DFT results

When AlI3 adsorbed on Al/Rh-terminated RhAl(110) precovered with 2.8 Me-amd per nm² (1.77 nm² cell, Me-amd: N,N'-dimethylacetamidinate) is calculated with rev-vdW-DF2 (remark: this method missed its lab check on clean surfaces; it may split as it lands; an adsorbed state may be short-lived; the clean surface's cell may differ in width), the coverage-induced change in adsorption energy from the clean surface (positive if weaker) is 0.52 eV.
We ran DFT-PBEsol on the Si vacancy on the Si termination of C40-phase TaSi2(10-10) (most stable rearrangement of the surface atoms found with 1×1 periodicity) (remark: not checked against measurements; a lower form of the defect may exist; this form of the face wouldn't be stable in equilibrium) and found that its effective formation energy at 300 °C relative to the stoichiometric bulk crystal is 0.15 eV.
We ran DD-r²SCAN + one-dimensional multiphonon theory with HSE06 coupling on Se_O in InGaZnO4 (indium gallium zinc oxide) (P2/m, monoclinic) (ordered cation arrangement, O site bonded to 1 Ga and 3 In at 2.15 Å on average, net magnetization 0 μB (q = +4), 1 μB (q = +3)) (remark: it has rearranged away from the named sites; one charge is never the lowest (negative U); an unsure charge correction; from an extrapolated curve; other routes probably dominate; such values missed their lab check badly, and real capture can be far faster) and found that its σ_n (direct multiphonon, 300 K, q = +4) is 1.3e-15 cm².
We ran DFT-r2SCAN on the antiphase boundary on (110) in InAs (F-43m) (after sliding sideways from the ideal structure, with 2×10²⁰ free holes per cm³) and found that its expansion normal to the fault plane is 0.032 Å.
When CH3C(CH3)C(CH3)CH3 adsorbed on the Ru (10-11) facet is calculated with optB88-vdW//rev-vdW-DF2 (remark: the same calculation in rev-vdW-DF2 missed its lab check), the ΔE_ads (negative for stable adsorption) is -1.47 eV and the ΔE_f [CH4(g)/H2(g) reference] is 2.99 eV.
When an N atom (in C8H19HfN2; bonded to 2 C and Hf; accepting an H bond from O) of the adsorbed product of the step O-Hf(NEt2)3* → O-Hf(NEt2)(NEtCHMe)* + HNEt2 (earlier: Hf(NEt2)4 binds at O-H and loses NEt2 as HNEt2) on α-cristobalite SiO2(101) with 4.9 Q³ silanols/nm² (surface coverage 0.61 nm⁻²) is calculated with PBEsol ΔSCF on r²SCAN+rVV10 geometries (remark: not checked against measurements; the product may have lower forms), the core-level N 1s binding-energy shift (relative to N bonded to 2 C and Hf in gaseous Hf(NEt2)4) is 0.48 eV.
When EtOH adsorbed on diamond(100)-(2×1), with one H on each dimer atom (molecular adsorption, coverage 0.99 nm⁻²) is calculated with r²SCAN+rVV10, the shortest nonbonded distance from O of the adsorbed species to H of the substrate surface is 2.49 Å.
We ran harmonic transition-state theory on r²SCAN+rVV10//rev-vdW-DF2 on SiHF3* dissociation to SiF3* + H* on Si-terminated IrSi(011) (cell axes ordered b < a < c) (remark: the same calculation in rev-vdW-DF2 missed its lab check on barriers) and found that its log10(k_1/s⁻¹), forward step, T = 200 °C is 11.5, its log10(k_1/s⁻¹), forward step, T = 300 °C is 11.5, its log10(k_1/s⁻¹), forward step, T = 400 °C is 11.5, its log10 of the backward rate constant in site⁻¹ s⁻¹ at 300 °C and unit coverages is -1.7 and its log10 of the fraction of gas-phase collisions with the surface that lead to reaction at 300 °C is -1.1.
We ran DFT-r2SCAN on a Zn atom (bonded to 4 O at 1.94 to 2.02 Å) (the 2nd highest in coupling of 3 such) in non-crystalline Ga-Zn oxide of metal composition Ga:Zn = 1:2 (non-defective cell, melt-quench realization 2) (remark: such values missed their lab check; a learned potential made the glass) and found that its C_Q (e²qQ/h) of ⁶⁷Zn is -5.9 MHz and its quadrupolar asymmetry is 0.11.
We ran HSE06 + one-dimensional multiphonon theory on Te_Si in diamond cubic elemental silicon (Fd-3m, cubic) (N↑ − N↓ equivalent to 1 μB at q = +1 and 0 μB at q = 0) (remark: from an extrapolated curve; other routes probably dominate; such values missed their lab check badly, and real capture can be far faster) and found that its σ_n (direct multiphonon, 300 K, q = +1) is 4.5e-15 cm², its σ_n (direct multiphonon, 150 K, q = +1) is 5.5e-15 cm², its σ_n (direct multiphonon, 450 K, q = +1) is 4.7e-15 cm², its C_n (300 K, direct multiphonon capture, defect charge q = +1 before capture) is 9.2e-08 cm³/s and its local Arrhenius activation energy of the electron-capture cross-section σ_n at about 300 K, trap charge +1 before capture is 0.00 eV.
We ran DFT-r2SCAN on an O atom (bonded to 1 In, 2 Ga and 1 Zn; 3.40 Å from the defect) at interstitial H (charge -1; as a hydroxyl; nearest metals Ga at 2.4 Å, Zn at 2.4 Å, Ga at 2.6 Å, In at 2.8 Å and Zn at 2.9 Å) in amorphous In-Ga-Zn oxide (In:Ga:Zn = 2:2:1) (remark: not checked against measurements; a learned potential made the glass; it may ionize in a larger cell; metals trap two of the electrons, and in HSE06 such forms are almost never as stable as charge +1; without the cell's charged background, about 0.2 eV higher per unit of positive charge; with the core hole its sign may differ) and found that its initial-state O 1s core-level binding energy shift relative to the O average in the defect-free film is 0.79 eV and its initial-state ΔBE(O 1s) vs. the same atom without the defect is 0.17 eV.
When the reaction Ga-O + H2O → Ga-OH + H-O of one molecule with one Ga-O bond in amorphous-phase Ga2O3 (molecule still intact beside one typical 1.84 Å bond, original first shell of the target Ga: 5 O, of the leaving O: 3 Ga at 99° and 129° to the bond) is calculated with r²SCAN+rVV10 (remark: a learned potential made the glass; other bonds change too), the distance of the departing oxygen atom from the attacked gallium atom is 1.86 Å, the d(Ga–O) between the attacked atom and the O from the molecule is 2.57 Å, the O–H distance (O from the molecule, H the transferred atom) is 1.00 Å and the interatomic distance between the departing O and the migrating H is 3.17 Å.